DFT results

Within DFT-r2SCAN, NaZn2 [Fd-3m] (at 2.5 GPa) (remark: doubtful) is found to have a density of electronic states g(E) within roughly 0.2 eV on either side of the Fermi level of 0.297 states/eV per atom.

TiSSe [P2/m] (on the lattice of HfSSe) was studied in PBE+D3(BJ) (remark: doubtful), where its density of electronic states g(E) within roughly 0.2 eV on either side of the Fermi level equals 0.175 states/eV per atom.

Within HSE06@PBE, an ultrathin sheet of Bi₂InSb₃Te₉ (remark: doubtful) is found to have an EA of 4.36 eV.

Within DFT (LDA), TaMo [Cmmm, #65] is found to have a density of electronic states g(E) within roughly 0.2 eV on either side of the Fermi level of 0.703 states/eV per atom and an average Fermi velocity of 6.699 10⁵ m/s.

Within DFT-PBE, Cr₃SnN [R3̄m, #166] (-3% biaxial strain in the (11-20) plane, other dimensions held) is found to have an average nearest-neighbour interatomic distance of 2.091 Å, a minimum distance from Cr to its nearest neighbors of 1.919 Å and a maximum first-shell bond length around chromium of 1.949 Å.

Y₂ScInN₄ [R3m, #160] was studied in DFT (LDA), where its volume per atom equals 12.7 Å^3/atom.

Ga₅AlP₆ [C222, #21] (+2.4% biaxial strain in the (001) plane) was studied in DFT-PBEsol (remark: doubtful), where its orientationally averaged electronic relative permittivity ε_r,∞ equals 10.47 and its direction-averaged n(0) equals 3.236.

Within HSE06@PBE, 2H-lead iodide (-1.2% biaxial strain in the (0001) plane) is found to have a calculated minimum direct energy gap of 2.802 eV. Experiment gives unstrained PbI2 (hexagonal, P-3m1) a band gap of 2.57 eV.